HSE06-D3(BJ)//r²SCAN+rVV10 predicts that a full inhibitor layer of butylphosphonic acid (bound by BuPO3H2 + OH* → PC4H10O3* + H2O) on amorphous HfO2 with 6.7 OH/nm² (1.19 nm² cell, 3.3 molecules per nm²) (remark: r2SCAN+rVV10 missed its lab check on layers' densities and losses; one patch of a glass that a learned potential made; sensitive to the site; some protons have moved) has a mean reaction energy per molecule of -1.95 eV and a reaction energy for returning the most weakly bound molecule to the layer of -1.53 eV.